Simulation summary

- EuCd2 in Imma: DFT (r2SCAN) field gradient Vzz (Eu) 2.18 ×10²¹ V/m², field gradient's asymmetry (Eu) 0.30, quadrupole coupling size (Eu) 47.7 MHz, highest NQR line (Eu) 14.1 MHz, field gradient Vzz (Cd) 8.22 ×10²¹ V/m², field gradient's asymmetry (Cd) 0.31
- orthorhombic cesium potassium rhodium chloride CsK₂RhCl₆ in Pmmn, #59: r2SCAN+rVV10 field gradient Vzz (Cs) -5.35 ×10²¹ V/m², field gradient's asymmetry (Cs) 0.96, quadrupole coupling size (Cs) 0.443 MHz, highest NQR line (Cs) 0.086 MHz, field gradient Vzz (K) 1.25 ×10²¹ V/m², field gradient's asymmetry (K) 0.74
- orthorhombic intermetallic Y₂RuSn₂ in Ibam, #72: DFT (r2SCAN) field gradient Vzz (Sn) -15.4 ×10²¹ V/m², field gradient's asymmetry (Sn) 0.36
- cubic Sc₆Ga₂ON in Fm-3m, #225: DFT (r2SCAN) field gradient Vzz (Sc) -5.54 ×10²¹ V/m², field gradient's asymmetry (Sc) 0.00, quadrupole coupling size (Sc) 29.5 MHz, highest NQR line (Sc) 6.32 MHz, field gradient Vzz (Ga) 0.00 ×10²¹ V/m², field gradient Vzz (O) 0.00 ×10²¹ V/m²
- trigonal rubidium thallium ruthenium bromide RbTlRuBr₆ in P312, #149: r2SCAN+rVV10 field gradient Vzz (Ru) 0.23 ×10²¹ V/m², field gradient's asymmetry (Ru) 0.00, quadrupole coupling size (Ru) 2.58 MHz, highest NQR line (Ru) 0.773 MHz, field gradient Vzz (Br) -30.3 ×10²¹ V/m², field gradient's asymmetry (Br) 0.55
- rhombohedral cesium potassium sodium bromide Cs₄K₃NaBr₈ in R-3m, #166: r2SCAN+rVV10 field gradient Vzz (K) 0.80 ×10²¹ V/m², field gradient's asymmetry (K) 0.39, quadrupole coupling size (K) 1.16 MHz, highest NQR line (K) 0.595 MHz, field gradient Vzz (Na) 0.153 ×10²¹ V/m², field gradient's asymmetry (Na) 0.00
- double perovskite Sr₂HoNbO₆: DFT (r2SCAN) field gradient Vzz (Sr) -4.62 ×10²¹ V/m², field gradient's asymmetry (Sr) 0.30, quadrupole coupling size (Sr) 34.1 MHz, highest NQR line (Sr) 5.64 MHz, field gradient Vzz (Nb) 1.30 ×10²¹ V/m², field gradient's asymmetry (Nb) 0.72
- orthorhombic CoSb₂: DFT (r2SCAN) field gradient Vzz (Co) -2.63 ×10²¹ V/m², field gradient's asymmetry (Co) 0.79, quadrupole coupling size (Co) 26.8 MHz, highest NQR line (Co) 5.35 MHz, field gradient Vzz (Sb) -20.0 ×10²¹ V/m², field gradient's asymmetry (Sb) 0.33